First-principles data

Within r2SCAN with HSE06 band edges, interstitial Na in ordered Ga0.125Al0.875N [Cm] (ordered alloy) (remark: the carriers may be the host's own; a lower state may be missing; a further charge may be stable) is found to have an only thermodynamically stable charge state of 1 e.
A substitutional In impurity at the Sb site in alpha-diantimony tritelluride was studied in DD-RSH-CAM (remark: a further charge may be stable; this method missed its lab check), where its only thermodynamically stable charge state equals 0.00 e.
A substitutional Er impurity at the Y site in bixbyite yttrium sesquioxide (24d site, 6-fold O coordination, mean distance 2.28 Å) was studied in r2SCAN with HSE06 band edges (remark: a further charge may be stable), where its only thermodynamically stable charge state equals 0.00 e.
A substitutional Ge impurity at the Si site in zircon-type ZrSiO4 was studied in r2SCAN with HSE06 band edges (remark: a further charge may be stable), where its only thermodynamically stable charge state equals 0.00 e.
A substitutional Ga impurity at the In site in ordered In0.125Al0.875N [Cm] (ordered alloy) was studied in r2SCAN with HSE06 band edges, where its only thermodynamically stable charge state equals 0.00 e.
Within r2SCAN with HSE06 band edges, a substitutional Sc impurity at the Ga site in beta-gallium sesquioxide (4i Wyckoff site, 6 O neighbours, mean distance 2.00 Å) is found to have an only thermodynamically stable charge state of 0.00 e.
Within r2SCAN with HSE06 band edges, Sn on Si's site in 3C-SiC [F-43m] is found to have an only thermodynamically stable charge state of 0.00 e.
Interstitial Pt in zincblende Ge0.5Si0.5 was studied in r2SCAN with HSE06 band edges (remark: a lower state may be missing; a further charge may be stable), where its only thermodynamically stable charge state equals 0.00 e.